Calculated properties

[rev-vdW-DF2] solid-state Ti(C₇H₁₃BN)Cl₃, crystallizing as discrete molecules in P21, with Z = 2 for the primitive cell (remark: this method missed its lab check on differences between like compounds; melting and decomposition are ignored; this method overstates metal-organics' vapor pressures, on average over tenfold; this functional's sublimation energies depend on the pseudopotentials): log10 VP (Pa, 25 °C) = -1.1, log10 VP (Pa, 50 °C) = 0.2, log10 VP (Pa, 100 °C) = 2.3, log10 VP (Pa, 150 °C) = 3.9, subl. temp. (VP = 1 mmHg) = 368 K
[r²SCAN-D4//rev-vdW-DF2] bulk crystalline platinum acetylacetonate [Pt(acac)2], P1̄ phase, molecular solid, 1 formula unit in each primitive cell (remark: the same calculation in rev-vdW-DF2 missed its lab check on differences between like compounds; melting and decomposition are ignored; this method overstates metal-organics' vapor pressures, on average over tenfold): log10 VP (Pa, 25 °C) = -4.2, log10 VP (Pa, 125 °C) = 1.0, log10 VP (Pa, 175 °C) = 2.7, log10 VP (Pa, 225 °C) = 4.1, subl. temp. (VP = 1 mmHg) = 430 K
[rev-vdW-DF2] solid Zr(C9H19O4Si2)2(OSiMe3)2 (C9H19O4Si2 has SMILES C[Si](C)(C)OC(=O)C=C([O-])O[Si](C)(C)C), molecular crystal, space group C2/c, Z = 2 in the primitive cell (remark: this method missed its lab check on differences between like compounds; melting and decomposition are ignored; this method overstates metal-organics' vapor pressures, on average over tenfold; the volume may be wrong, to judge by measurements; this functional's sublimation energies depend on the pseudopotentials): log10 VP (Pa, 25 °C) = -5.1, log10 VP (Pa, 75 °C) = -1.1, log10 VP (Pa, 125 °C) = 1.9, log10 VP (Pa, 175 °C) = 4.2, subl. temp. (VP = 1 mmHg) = 402 K
[r²SCAN-D4//rev-vdW-DF2] solid CdI2, layered structure, space group P-3m1, 1 formula unit per primitive cell (remark: the same calculation in rev-vdW-DF2 missed its lab check on differences between like compounds; melting and decomposition are ignored): log10 VP (Pa, 25 °C) = -10.4, log10 VP (Pa, 300 °C) = 1.0, log10 VP (Pa, 350 °C) = 2.0, log10 VP (Pa, 400 °C) = 2.8, subl. temp. (VP = 1 mmHg) = 631 K
[rev-vdW-DF2] solid Mg(C5H5)2, molecular crystal, space group P21/c, 2 formula units per primitive cell, hypothetical packing copied from the Fe analogue (remark: this method missed its lab check on differences between like compounds; melting and decomposition are ignored; this method overstates metal-organics' vapor pressures, on average over tenfold; a very soft mode may overstate the entropy and pressure; this functional's sublimation energies depend on the pseudopotentials): log10 VP (Pa, 0 °C) = -0.5, log10 VP (Pa, 25 °C) = 0.7, log10 VP (Pa, 50 °C) = 1.8, log10 VP (Pa, 100 °C) = 3.4, subl. temp. (VP = 1 mmHg) = 333 K
[rev-vdW-DF2] solid Mo(C4H6)3 (C4H6 has SMILES C=CC=C), type: molecular crystal, space group: P63/m, Z (primitive): 2, model: ordered (actual crystal disordered) (remark: this method missed its lab check on differences between like compounds; melting and decomposition are ignored; this method overstates metal-organics' vapor pressures, on average over tenfold; this functional's sublimation energies depend on the pseudopotentials): log10 VP (Pa, 25 °C) = -1.6, log10 VP (Pa, 75 °C) = 0.7, log10 VP (Pa, 125 °C) = 2.4, log10 VP (Pa, 175 °C) = 3.7, subl. temp. (VP = 1 mmHg) = 390 K
[r²SCAN-D4//rev-vdW-DF2] solid-state Zr(NO₃)₄, molecular crystal, P21/c symmetry, primitive-cell Z = 4, hypothetical structure with the Ti analogue as template (remark: the same calculation in rev-vdW-DF2 missed its lab check on differences between like compounds; melting and decomposition are ignored): log10 VP (Pa, -25 °C) = -0.3, log10 VP (Pa, 25 °C) = 2.5, log10 VP (Pa, 75 °C) = 4.4, subl. temp. (VP = 1 mmHg) = 290 K
[r²SCAN+rVV10//rev-vdW-DF2] solid C6H16F4N2Si (SMILES C[N+]1(C)CC[N+](C)(C)[Si-2]1(F)(F)(F)F), crystallizing as discrete molecules in P21, with Z = 2 for the primitive cell (remark: the same calculation in rev-vdW-DF2 missed its lab check on differences between like compounds; melting and decomposition are ignored): log10 VP (Pa, 25 °C) = -7.4, log10 VP (Pa, 150 °C) = -0.7, log10 VP (Pa, 200 °C) = 1.0, log10 VP (Pa, 250 °C) = 2.3, subl. temp. (VP = 1 mmHg) = 516 K
[r²SCAN+rVV10//rev-vdW-DF2] solid Co(C5Me5)2, molecular crystal, space group Cmce, 2 formula units per primitive cell (remark: the same calculation in rev-vdW-DF2 missed its lab check on differences between like compounds; melting and decomposition are ignored; the crystal has an imaginary mode; a very soft mode may overstate the entropy and pressure): log10 VP (Pa, 25 °C) = -4.3, log10 VP (Pa, 100 °C) = -0.2, log10 VP (Pa, 150 °C) = 1.7, log10 VP (Pa, 200 °C) = 3.2, subl. temp. (VP = 1 mmHg) = 435 K
[r²SCAN+rVV10//rev-vdW-DF2] solid Si3O3Cl6 (SMILES Cl[Si]1(Cl)O[Si](Cl)(Cl)O[Si](Cl)(Cl)O1), molecular crystal, space group P1̄, Z = 2 in the primitive cell (remark: the same calculation in rev-vdW-DF2 missed its lab check on differences between like compounds; melting and decomposition are ignored): log10 VP (Pa, -25 °C) = -0.8, log10 VP (Pa, 25 °C) = 1.9, log10 VP (Pa, 75 °C) = 3.9, subl. temp. (VP = 1 mmHg) = 302 K
[r²SCAN+rVV10//rev-vdW-DF2] solid Zn4(dmae)4(Me)4, molecular crystal, space group P42/n, Z = 2 in the primitive cell (remark: the same calculation in rev-vdW-DF2 missed its lab check on differences between like compounds; melting and decomposition are ignored): log10 VP (Pa, 25 °C) = -8.8, log10 VP (Pa, 150 °C) = -1.4, log10 VP (Pa, 200 °C) = 0.4, log10 VP (Pa, 250 °C) = 2.0, subl. temp. (VP = 1 mmHg) = 529 K
[PBE0-D4//rev-vdW-DF2] solid In2(C7H17N2O)2(Me)4 (C7H17N2O has SMILES CN(C)CC([O-])CN(C)C), molecular crystal, space group P-1, 1 formula unit per primitive cell, an ordered model of a disordered crystal (remark: the same calculation in rev-vdW-DF2 missed its lab check on differences between like compounds; melting and decomposition are ignored; this method overstates metal-organics' vapor pressures, on average over tenfold; a very soft mode may overstate the entropy and pressure): log10 VP (Pa, 25 °C) = -2.8, log10 VP (Pa, 150 °C) = 3.1, log10 VP (Pa, 200 °C) = 4.6, log10 VP (Pa, 250 °C) = 5.8, subl. temp. (VP = 1 mmHg) = 394 K
[r²SCAN-D4//rev-vdW-DF2] solid Ga(CH5N)H3 (CH5N has SMILES CN), molecular crystal, space group C2/c, 4 formula units per primitive cell (remark: the same calculation in rev-vdW-DF2 missed its lab check on differences between like compounds; melting and decomposition are ignored; this method overstates metal-organics' vapor pressures, on average over tenfold): log10 VP (Pa, 0 °C) = 0.4, log10 VP (Pa, 25 °C) = 1.6, log10 VP (Pa, 50 °C) = 2.6, log10 VP (Pa, 100 °C) = 4.2, subl. temp. (VP = 1 mmHg) = 312 K
[r²SCAN+rVV10//rev-vdW-DF2] solid Zr2(thd)2(OiPr)6, molecular crystal, space group P-1, 1 formula unit per primitive cell, an ordered model of a disordered crystal (remark: the same calculation in rev-vdW-DF2 missed its lab check on differences between like compounds; melting and decomposition are ignored; a very soft mode may overstate the entropy and pressure): log10 VP (Pa, 25 °C) = -12.5, log10 VP (Pa, 150 °C) = -2.0, log10 VP (Pa, 200 °C) = 0.6, log10 VP (Pa, 250 °C) = 2.7, subl. temp. (VP = 1 mmHg) = 509 K
[r²SCAN+rVV10//rev-vdW-DF2] solid Rh(hfac)(C2H4)2, molecular crystal, space group Pnma, 4 formula units per primitive cell (remark: the same calculation in rev-vdW-DF2 missed its lab check on differences between like compounds; melting and decomposition are ignored): log10 VP (Pa, -25 °C) = -4.9, log10 VP (Pa, 25 °C) = -1.3, log10 VP (Pa, 75 °C) = 1.3, subl. temp. (VP = 1 mmHg) = 369 K
[PBE0-D4//rev-vdW-DF2] solid Zr(BH4)4, molecular crystal, space group P-43m, 1 formula unit per primitive cell (remark: the same calculation in rev-vdW-DF2 missed its lab check on differences between like compounds; melting and decomposition are ignored; the crystal has an imaginary mode): log10 VP (Pa, -25 °C) = 3.5, log10 VP (Pa, 25 °C) = 5.1, log10 VP (Pa, 75 °C) = 6.2, subl. temp. (VP = 1 mmHg) = 218 K